DFT results

(10-10) Os3Cr surface (space group P63/mmc, hexagonal)
functional: r2SCAN
surface energy γ: 3.09 J m⁻²

(0001) SrNaBr3 surface (space group R-3, rhombohedral)
functional: r2SCAN
surface energy γ: 0.11 J m⁻²

(331) Pt7Mg surface (space group Fm-3m, cubic)
functional: r2SCAN
surface energy γ: 1.93 J m⁻²

(010) Te2Br2Cl2 surface (space group P1, triclinic)
functional: r²SCAN+rVV10
surface energy γ: 0.16 J m⁻²